- AlBN₂, sheet: DFT (PBE) mean 2D Young's modulus 148.7 N/m
- PbICl, sheet: r2SCAN meta-GGA mean 2D Young's modulus 13.80 N/m
- GeC, sheet: SevenNet-0 (machine-learned potential) mean 2D Young's modulus 91.45 N/m
- Ga₂TeSe, sheet: CHGNet 0.3.0 (machine-learned potential) mean 2D Young's modulus 16.67 N/m
- InGaSe₂, sheet: r2SCAN+D4 mean 2D Young's modulus 64.02 N/m
- Al₂Ga₂TeSeS₂, sheet: r2SCAN meta-GGA mean 2D Young's modulus 74.59 N/m, mixing enthalpy ΔH_mix with respect to Ga₄TeSeS₂ and Al₄TeSeS₂ in the same 2D structure -27.95 meV/atom
- Hf₂ZrSe₄S₂, sheet: SevenNet-l3i5 (machine-learned potential) mean 2D Young's modulus 54.57 N/m
- Al₂TeS, sheet: MACE-MPA-0 (machine-learned potential) mean 2D Young's modulus 47.75 N/m
- W₂ZrMoSe₈, sheet: PET-OMat-S (machine-learned potential) mean 2D Young's modulus 72.03 N/m, mixing enthalpy ΔH_mix with respect to WMoSe₄ and WZrSe₄ in the same 2D structure 3.015 meV/atom
- BN, sheet: PET-OMat-S (machine-learned potential) mean 2D Young's modulus 271.6 N/m
- SnSeS, sheet: r2SCAN+D3(BJ)-ATM mean 2D Young's modulus 70.37 N/m
- SiGe₃C₄, sheet: GFN1-xTB (tight binding) mean 2D Young's modulus 117.6 N/m